* monoclinic CsAl3Sb2Te2 (C2/c): r²SCAN+rVV10 formation energy -0.58 eV per atom